Calculated properties

the gas-phase ion-pair formation e⁻ + Te(iPr)Cl → Te(iPr)⁺ + Cl⁻ + e⁻ was studied in CCSD(T)//ωB97X-D3(BJ) (remark: not checked against measurements), where its thermodynamic energy threshold E$_{thr}$ at 0 K equals 7.21 eV.
Within PBE0-D3(BJ)//ωB97X-D3(BJ), gas-phase SiH$_3$⁺ formation via e⁻ + Ir(SiH$_3$)(CO) → Ir(CO) + SiH$_3$⁺ + 2e⁻ (remark: not checked against measurements; includes a large, rough spin-orbit shift) is found to have a thermodynamic energy threshold E$_{thr}$ at 0 K of 11.04 eV.
Within PBE0-D3(BJ)//ωB97X-D3(BJ), the gas-phase dissociative electron attachment e⁻ + Ru(Me-amd)2(CO) → Ru(Me-amd)2⁻ + CO (Me-amd: N,N'-dimethylacetamidinato) (remark: not checked against measurements; the double hybrid and the other functionals disagree) is found to have a thermodynamic energy threshold E$_{thr}$ at 0 K of 1.64 eV.
the gas-phase dissociative electron attachment e⁻ + SnMe3(CH2SiMe3) → SnMe3 + CH2SiMe3⁻ was studied in PBE0-D3(BJ)//ωB97X-D3(BJ) (remark: not checked against measurements), where its thermodynamic energy threshold E$_{thr}$ at 0 K equals 2.22 eV.
Within ωB97M-V//ωB97X-D3(BJ), dissociative electron capture by gaseous TaCl$_4$Br to give TaCl$_3$Br⁻ and atomic chlorine (remark: not checked against measurements; a ground state's spin is unsure) is found to have a thermodynamic energy threshold E$_{thr}$ at 0 K of 1.49 eV.
Within r²SCAN-D4//ωB97X-D3(BJ), ion-pair production in the gas phase (e + SnF$_3$Br → SnF$_3$⁺ + Br⁻ + e) (remark: not checked against measurements) is found to have a thermodynamic energy threshold E$_{thr}$ at 0 K of 9.89 eV.
the gas-phase ion-pair formation e⁻ + As(O)H2 → AsH2⁺ + O⁻ + e⁻ was studied in r²SCAN-D4//ωB97X-D3(BJ) (remark: not checked against measurements), where its thermodynamic energy threshold E$_{thr}$ at 0 K equals 11.66 eV.
the gas-phase dissociative electron attachment e⁻ + HfCp2Me → HfCpMe + Cp⁻ was studied in PBE0-D3(BJ)//ωB97X-D3(BJ) (remark: not checked against measurements), where its thermodynamic energy threshold E$_{thr}$ at 0 K equals 2.94 eV.